Calculated properties

| crystal | space group | case | theory | remark | result |
|---|---|---|---|---|---|
| ordered Hf0.5Zr0.5O2 | Pc, no. 7 | Sr dopant on a Hf site (Sr_Hf), polar orthorhombic phase, Hf and Zr in alternate (001) planes, charge -1, spin 1/2, about C1 symmetry, nucleus: Sr with 8 O at 2.32 to 3.06 Å, part of the defect, 2.34 Å from the atom with the most spin | PBEsol on HSE06 geometries | this charge is never the stable one | nuclear quadrupole coupling constant of ⁸⁷Sr -53.8 MHz; ∫(ρ↑ − ρ↓) dV over the atom's Voronoi cell 0.021 electrons |
| aqueous conversion of [MoO2(C3H2O4)(C3H3O4)(H2O)]⁻ (octahedral, singlet, ligand bound by 3 carboxyl O, protonated at carboxyl O) to [MoO2(C3H3O4)2(OH)]⁻ (octahedral, singlet, ligand bound by 3 carboxyl O, protonated at carboxyl O ×2) | - | balanced by liquid water; ligand, in any protonation state: malonate | ωB97M-V/SMD//B3LYP-D4 with 12 explicit outer waters and a learned potential's vibrations | not checked against measurements; unsure by about 10 kJ/mol | standard Gibbs free energy change at 25 °C 5.0 kJ mol⁻¹ |
| hafnium nitride | Fm-3m, no. 225 | Cl in an interstitial position (Cl_i), Cl_N plus the kicked-out N atom, p_Cl2 = 1 bar, competing compounds not considered | DFT (r2SCAN) | not checked against measurements; the small cell strains the interstitial, raising its energy | log10 of the chlorine solubility (atoms per host atom) at 100 °C -104.2; log10 of the chlorine solubility (atoms per host atom) at 400 °C -59.7; log10 of the chlorine solubility (atoms per host atom) at 800 °C -39.0 |
| dissociation of adsorbed HCHO to adsorbed CH2 and O on Rh(111) with 1.9 preadsorbed acetylacetonate ligands per nm² | - | 1.57 nm² cell, acac: acetylacetonate | rev-vdW-DF2 | - | C-O bond length in the transition state (breaking bond) 2.08 Å; imaginary frequency of the transition state (magnitude, rigid slab) 411 cm⁻¹; Q_ads^TS (Bader, net) -0.68 e; ZPE(TS) − ZPE(reactant state) -0.07 eV |
| hydroxylated monoclinic ZrO2(-111) surface (4.5 bridging OH/nm²) | - | Si atom (bonded to 3 Cl and Si) of intact adsorbed Si2Cl6, surface concentration Γ = 0.75 nm⁻² | r2SCAN on r2SCAN+rVV10 geometries | partly dissociated, with a bond stretched by over 18%; a bond of the surface opens | net Bader charge of the silicon atom in the ground state 1.94 e; q_Bader(Si) with the core hole (hole charge included) 1.37 e; change in adsorbate Bader electron population from the ground state to the core-hole state (overestimates electron transfer) 0.16 |
| 4H-silicon carbide | P6_3mc, no. 186 | Ga dopant on a Si site next to an As dopant on a Si site (Ga_Si–As_Si), 4H polytype, charge 0, on the Si site with 4 C at 1.88 to 1.89 Å and the Si site with 4 C at 1.89 to 1.90 Å, atom: As with 4 C at 1.89 to 1.93 Å, part of the defect | DFT (r2SCAN) | - | net Bader charge on As in the ground state 1.35 e |
| bare (0001) surface of β-Si3N4 in a reconstructed form | - | one impact of a neutral 25 eV Ar atom, at normal incidence, lateral offsets 0.67 Å from N (0.5 Å down from the top) and 1.64 Å from Si (0.9 Å down from the top), surface at 0 K, at F_max on the projectile | r2SCAN molecular dynamics | one trajectory, not a mean | force felt by the impacting particle 21.5 eV/Å; separation between the projectile and its nearest N neighbour 1.72 Å; depth of the projectile relative to the highest host atom (positive below, negative above) -0.76 Å; projectile kinetic energy 12.85 eV |
| amorphous InGaZnO4 quenched at 3 K/ps | - | In atom (with a share of the trapped electrons; neighbours O at 2.18, 2.21 and 2.24 Å; nearest metal Ga at 2.66 Å; 1.88 Å from the defect) at an O vacancy holding one H (charge -1; as H on metal; the missing O was bonded to 1 In, 1 Ga and 1 Zn; nearest metals Ga at 1.6 Å, In at 1.9 Å, Zn at 1.9 Å, Ga at 3.2 Å and In at 3.5 Å) | HSE06 ΔSCF on r2SCAN geometries | not checked against measurements; a learned potential made the glass; metals trap two of the electrons, and in HSE06 such forms are almost never as stable as charge +1; includes a lasting rearrangement of the glass; without the cell's charged background, about 0.2 eV higher per unit of positive charge | In 3d core-level shift (CLS) from the mean In binding energy in the pristine film -0.26 eV |
| bare amorphous Al2O3 | - | etch step *AlBr + HBr(g) → *AlBr-Br + H (on 1 Br) (HBr splitting its H-Br bond; once the site has reacted with 1 HBr), at a site with one Al that starts bonded to O at 1.71, O at 1.79, O at 1.82 and Br at 2.27 Å, 1.11 nm² cell | HSE06-D3(BJ)//r2SCAN+rVV10 | not checked against measurements; a lower path may exist; one patch of a glass that a learned potential made | barrier height ΔE‡ above the adsorbed pre-reaction complex 0.89 eV; saddle-point energy relative to the separated-reactant asymptote 0.26 eV |
| the reaction N2H4* → 2 NH2* on Ru(0001) precovered with 2.9 PF3 per nm² | - | 1.02 nm² cell | rev-vdW-DF2 | not checked against measurements | ΔE of reaction with adsorbates at infinite separation -1.50 eV |
| amorphous In-Ga-Zn oxide (In:Ga:Zn = 1:1:4) | - | O atom (bonded to 4 Zn; 3.41 Å from the defect) at an O vacancy (charge 0; the missing O was bonded to 1 In and 2 Zn; nearest metals Zn at 1.6 Å, Zn at 1.7 Å, In at 1.8 Å, Zn at 2.8 Å and In at 3.0 Å) | DFT (r2SCAN) | such values missed their lab check; a learned potential made the glass | C_Q (e²qQ/h) of ¹⁷O 1.84 MHz; EFG asymmetry parameter η 0.30 |
| excess sulfur atom in a-WSi2 | - | averaged over structural models, ZPE neglected | PBEsol on rescaled r2SCAN geometries | not checked against measurements; for H in metallic glasses such barriers are mostly above the measured ones; a learned potential made the glass | per-atom permeation barrier with respect to gaseous triplet S2 2.15 eV |
| rutile tin dioxide | - | S dopant on an O site (S_O), total magnetic moment 1 μB for q = +1 and 0 μB for q = 0 | DFT (r2SCAN) | one charge is never the lowest (negative U); such barriers missed their lab check, and real ones can be far lower | classical electron-capture energy barrier from the crossing of the configuration-coordinate curves, initial charge +1 0.15 eV |
| gas-phase protolysis MoCp2Cl2 + N2H4 → Mo(NH2NH)CpCl2 + CpH | - | - | PW6B95-D3(BJ)//ωB97X-D3(BJ) | the same calculation in ωB97M-V missed its lab check on activation energies; a far lower saddle may exist | relative enthalpy of the triplet transition state for step 1 of 2 at 298 K (separated reactants = 0) 91.8 kJ mol⁻¹ |
| substrate-free Hf0.5Zr0.5O2 film 6 cation layers thick, cut parallel to the (101) plane of the tetragonal P42/nmc crystal | - | indexed on a 3.6 × 3.6 × 5.2 Å cell, Hf and Zr in alternate planes, with 2 H2O taken up on each face, doped with 1 Ti for Hf per 45 Å² cell, dopants in the second cation layer at the face with the higher vacuum level before doping | r2SCAN+rVV10 | not checked against measurements; sensitive to the arrangement of H | Δ(ΔE_vac) on doping (higher minus lower vacuum-level face of the undoped film) -0.03 eV |
| molybdenite (molybdenum disulfide) | P6_3/mmc, no. 194 | Se dopant on a S site next to a Cl dopant on a S site (Se_S–Cl_S), 2H polytype, at the measured lattice, charge +1, atom: Cl with 3 Mo at 2.46 Å, part of the defect | r2SCAN ΔSCF | such values missed their lab check, which had only other elements | Cl 2p XPS chemical shift vs. Cl on the S site (q = +1) 0.04 eV; initial-state Cl 2p binding-energy shift with respect to the Cl_S defect with charge +1 0.03 eV; final-state contribution to the Cl 2p core-level shift relative to Cl on the S site in charge state +1 0.01 eV |
| a-In–Ga–Zn–O with cation ratio In:Ga:Zn = 3:1:1 | - | O atom (bonded to 3 In and 1 Zn; 3.73 Å from the defect) at an O vacancy holding one H (charge -1; as H on metal; the missing O was bonded to 2 In and 2 Zn; nearest metals Zn at 1.8 Å, Zn at 1.9 Å, In at 2.1 Å, In at 2.6 Å and Zn at 3.7 Å) | LAK on r2SCAN geometries | such values missed their lab check; a learned potential made the glass; it may ionize in a larger cell; metals trap two of the electrons, and in HSE06 such forms are almost never as stable as charge +1 | C_Q (e²qQ/h) of ¹⁷O -1.23 MHz |
| silicon-I | - | In at a substitutional site next to Ge at a substitutional site (In_Si–Ge_Si), total magnetic moment 1 μB for q = 0 and 0 μB for q = -1 | DD-r2SCAN | - | (−/0) defect level above the top of the valence band 0.17 eV; (−/0) defect level below the bottom of the conduction band 0.98 eV |
| nickel disilicide | Fm-3m, no. 225 | Sb dopant on a Ni site (Sb_Ni) | DFT (r2SCAN) | - | Sb Bader charge 0.01 e; μ(Sb) 0 Bohr magnetons; trace of the relaxation volume tensor 28.8 Å3; nearest Sb–Si separation 2.63 Å |
| OCH3-functionalized α-cristobalite SiO2(101) (4.9 groups/nm²) | - | C atom (in C2H5S; bonded to 3 H and C) of reacted EtSH (split into C3H8S (with CH3 from the slab, with no bond to the surface) and H (on O)), surface concentration Γ = 0.61 nm⁻² | PBEsol ΔSCF on r2SCAN+rVV10 geometries | its lab check passed, but had no case like this; other products may be lower | C 1s core-level binding energy (CLBE, from the surface's pre-adsorption vacuum level, aligned to one measured peak) 289.87 eV |
| wurtzite AlN co-doped with Zn (16.7% of cation sites) and Ti (16.7% of cation sites) | - | (0001)-oriented film at 0% biaxial strain, single Al32Zn8Ti8N48 special quasirandom structure, lowest unconstrained polarization-switching path found for 48 formula units | r2SCAN+rVV10 | - | transition-state cell volume normalized per cation site 22.04 Å3; saddle-point c/a ratio 1.607; computed electronic band gap (at the transition state) 1.41 eV |
| amorphous In-Ga-Zn oxide (In:Ga:Zn = 10:1:1) | - | In atom (bonded to 6 O; to 5 O without the defect; 2.98 Å from the defect) at an O vacancy holding two H (charge +2; as one H on metal and a hydroxyl; the missing O was bonded to 3 In and 1 Ga; nearest metals Ga at 1.8 Å, In at 2.2 Å, In at 2.5 Å, In at 2.8 Å and In at 3.6 Å) | DFT (r2SCAN) | such values missed their lab check, which had only other elements; a learned potential made the glass; includes a lasting rearrangement of the glass; the sign means little, as η is near 1 | nuclear quadrupole interaction constant C_Q(¹¹⁵In) -202 MHz; EFG asymmetry parameter η 0.91 |
| uncovered (110) face of molybdenum | - | band of the in-plane vibration of H bonded to three Mo (the lower in wavenumber of 2 such; one mode per cell) at the reacting site after the step H2O → OH* + H* (H2O dissociates at a bond to H), in-plane cell area of 1.1 nm² | r2SCAN+rVV10 | not checked against measurements; the product may have lower forms | IR intensity per cell from the dynamic dipole normal to the surface 0.1 km/mol |
| bixbyite indium oxide | - | Tc dopant on an In site (Tc_In), charge +2, spin 1, on the In site with 6 O at a mean 2.19 Å, about C2 symmetry, nucleus: Tc with 6 O at 1.90 to 2.13 Å, part of the defect and with the most spin | DD-PBE0 on HSE06 geometries | - | ∫(ρ↑ − ρ↓) dV over the atom's Voronoi cell 1.561 electrons |